## beta-gallium sesquioxide, phosphorus atom occupying an oxygen lattice site, O site with CN = 3, q = -1, Cs defect geometry
PBEsol at r2SCAN's lattice results
average P–Ga bond length over 3 bonds to the defect P: 2.243 Å